DFT results

r2SCAN+rVV10 run on polar o-phase (Pca21) Hf0.5Zr0.5O2 (011) film with 8 layers of metal ions and vacuum on both sides, peroxide-forming O adatoms at a coverage of 3 per 37 Å² on each side, polar axis along [001], Hf and Zr on alternating planes (remark: not checked against measurements) finished: cation interlayer distance d_1,2, counted from the positive polar face = 1.565 Å, cation interlayer distance d_2,3, counted from the positive polar face = 1.945 Å, cation interlayer distance d_3,4, counted from the positive polar face = 1.706 Å, cation interlayer distance d_4,5, counted from the positive polar face = 1.866 Å, cation interlayer distance d_5,6, counted from the positive polar face = 1.742 Å, cation interlayer distance d_6,7, counted from the positive polar face = 1.943 Å
r2SCAN+rVV10 run on polar o-phase (Pca21) ZrO2 (101) film with 5 layers of metal ions and vacuum on both sides, polar axis along c, clean surfaces (remark: not checked against measurements; it may have no barrier to the lower form; only metastable) finished: cation interlayer distance d_1,2, counted from the positive polar face = 1.848 Å, cation interlayer distance d_2,3, counted from the positive polar face = 1.719 Å, cation interlayer distance d_3,4, counted from the positive polar face = 1.812 Å, cation interlayer distance d_4,5, counted from the positive polar face = 1.713 Å
r2SCAN+rVV10 run on a free-standing (110) film of 4 cation layers cut from α-PbO2-type (Pbcn) GeO2, indexed on a 4.3 × 5.3 × 4.8 Å cell, with 2 H2O taken up on each face per 33 Å² cell (remark: not checked against measurements) finished: d_1,2 (cation layers numbered from the surface, mean of both surfaces) = 3.351 Å, d_2,3 (cation layers numbered from the surface, mean of both surfaces) = 3.348 Å
r2SCAN+rVV10 run on isolated slab of 4 cation layers cleaved from bulk brookite TiO2 parallel to (210), Miller indices referred to a 9.2 × 5.4 × 5.1 Å cell, 7 H2O adsorbed per 73 Å² surface cell on each side (remark: not checked against measurements) finished: d_1,2 (cation layers numbered from the surface, mean of both surfaces) = 3.501 Å, d_2,3 (cation layers numbered from the surface, mean of both surfaces) = 3.501 Å
r2SCAN+rVV10 run on freestanding (110)-oriented film of rocksalt ZnO (Fm-3m, 10 cation layers thick), 2×2 surface unit cell, area 51 Å², H2O adsorbed on both sides, 5 on each (remark: not checked against measurements) finished: d_1,2 (cation layers numbered from the surface, mean of both surfaces) = 1.661 Å, d_2,3 (cation layers numbered from the surface, mean of both surfaces) = 1.447 Å, d_3,4 (cation layers numbered from the surface, mean of both surfaces) = 1.534 Å, d_4,5 (cation layers numbered from the surface, mean of both surfaces) = 1.491 Å, d_5,6 (cation layers numbered from the surface, mean of both surfaces) = 1.518 Å